Calculated properties

* clean (0001) facet of Ru, reaction MoO2Cl2 → MoO2Cl* + Cl* at a full inhibitor layer of butylphosphonic acid (bound by BuPO3H2 → PC4H10O3* + ½ H2; 5.7 per nm²), slab cell with a surface area of 1.57 nm²: r2SCAN+rVV10 (remark: not checked against measurements; an inhibitor lifts off the surface, over an unknown barrier; includes a rearrangement of the surface; the inhibitors move aside, over an unknown barrier; the reference layer relaxed to a lower form; the top may be a constrained point on the way into the layer) ΔETS (vs. separated reactants) -0.39 eV
* P-doped silica glass (PSG, atomic P/Si = 1/8, Si₃₂P₄O₇₄ supercell), reaction Si-O + HBr → Si-Br + H-O of one molecule with one Si-O bond, one representative site, d(Si–O) = 1.61 Å, ∠Si–O–Si = 158°, attacked Si bound to 4 O, leaving O to 2 Si: r2SCAN on r2SCAN+rVV10 geometries (remark: barely checked against measurements; the glass is a bond-switching model; probably about 0.2 eV too low, to judge by coupled cluster on molecules) ΔE‡ (relative to the separated gas molecule and glass) 2.26 eV, barrier to reaction from the molecule's energetically most favourable state beside the bond 2.11 eV
* methylated amorphous SiO₂ as a model for SiOCH, with 2.8 Si–CH₃ nm⁻² and 1.4 OH nm⁻², reaction [C2H3O2]* + Ru(EtCp)(NC4H4) → EtCp* + [C2H3O2]Ru(NC4H4) (Ru(EtCp)(NC4H4) = (ethylcyclopentadienyl)(pyrrolyl)ruthenium) at a full inhibitor layer of acetic acid (bound by AcOH + OH* → C2H3O2* + H2O; 0.7 per nm²), slab cell with a surface area of 1.45 nm²: optB88-vdW//r2SCAN+rVV10 (remark: not checked against measurements; a higher saddle may lie on the way; from a constrained structure, not a true saddle; one patch of a glass that a learned potential made; the constraint may raise the top; the slab may have a lower form) ΔETS (vs. separated reactants) 2.80 eV, activation energy Ea referenced to the adsorbed state 3.66 eV
* clean (110) facet of W, reaction Ta(NtBu)(NMe2)3 → Ta(NtBu)(NMe2)2* + NMe2* (Ta(NtBu)(NMe2)3 = (tert-butylimido)tris(dimethylamido)tantalum) at a full inhibitor layer of aniline (bound by aniline → C6H6N* + ½ H2; 2.0 per nm²), slab cell with a surface area of 1.48 nm²: optB88-vdW//r2SCAN+rVV10 (remark: not checked against measurements) ΔETS (vs. separated reactants) -0.47 eV, activation energy Ea referenced to the adsorbed state 0.79 eV, ETS(inhibited) − ETS(uninhibited), each at its best site 3.25 eV, ΔE_rxn (separated reactants → adsorbed products) -1.29 eV